Simulation summary

ordered Cd0.4Hg0.2Zn0.4Te (R3m) (R3m order with 10% unlike pairs) was studied in Stillinger-Weber (force field), where its total energy with respect to the R3m configuration with 20% unlike-atom pairs equals 0.009 meV per atom. Within GFN1-xTB (tight binding), ordered PbS0.25Se0.5Te0.25 (R-3m) (R3m order with 40% unlike pairs) is found to have a total energy with respect to the R3m configuration with 20% unlike-atom pairs of 1.209 meV per atom. Within N12, ordered Mg0.25Cd0.25Hg0.5Se (R3m) (R3m order with 30% unlike pairs) (remark: doubtful: it includes the strain energy of another functional's geometry) is found to have a total energy with respect to the R3m configuration with 20% unlike-atom pairs of 0.235 meV per atom. ordered Mg0.5Hg0.25Zn0.25S (R3m) (R3m order with 10% unlike pairs) was studied in DFT (LDA) (remark: doubtful: it includes the strain energy of another functional's geometry), where its total energy with respect to the R3m configuration with 20% unlike-atom pairs equals 2.034 meV per atom.